Compound  Symmetry  Theory  Result
monoclinic Cs₂TiSe₄  C2/m, no. 12  r²SCAN+rVV10 shifted to the HSE06 gap  index of refraction along b at a wavelength of 589 nm 2.22; refractive index at 589 nm at 19° to the c axis 2.33; index of refraction at 12° to the a-axis for a wavelength of 589 nm 2.75
rhombohedral CsNa₂BiCl₆  R3, no. 146  r²SCAN shifted to the HSE06 gap+SOC  index of refraction at 589 nm for light polarized perpendicular to the c-axis 1.89; refractive index along the c axis at 589 nm 1.87
orthorhombic Rb₂AuAs  Cmcm, no. 63  r²SCAN+rVV10 shifted to the HSE06 gap  n (E ∥ a, λ = 589 nm) 2.70; index of refraction along b at a wavelength of 589 nm 3.49; refractive index along the c axis at 589 nm 3.41
trigonal CaEu(OH)₂Cl₂  P3m1, no. 156  r²SCAN shifted to the HSE06 gap  index of refraction at 589 nm for light polarized perpendicular to the c-axis 1.80; refractive index along the c axis at 589 nm 1.73
monoclinic La₄N₂Se₂S  C2/m, no. 12  r²SCAN shifted to the HSE06 gap  refractive index at 589 nm at 10° to the c axis 2.77; index of refraction along b at a wavelength of 589 nm 2.81; principal refractive index at 589 nm (axis close to the bc-plane normal) 2.89
orthorhombic (O₂)ZrF₅  Cmmm, no. 65  r²SCAN+rVV10 shifted to the HSE06 gap  n (E ∥ a, λ = 589 nm) 1.51; index of refraction along b at a wavelength of 589 nm 1.28; refractive index along the c axis at 589 nm 1.33
monoclinic TlCuAlF₆  C2, no. 5  r²SCAN shifted to the HSE06 gap  refractive index at 589 nm at 18° to the c axis 1.49; index of refraction along b at a wavelength of 589 nm 1.50; index of refraction at 18° to the a-axis for a wavelength of 589 nm 1.52
monoclinic CsNaAgF₆  C2, no. 5  r²SCAN shifted to the HSE06 gap  refractive index at 589 nm at 41° to the c axis 1.68; index of refraction along b at a wavelength of 589 nm 1.70; index of refraction at 40° to the a-axis for a wavelength of 589 nm 1.80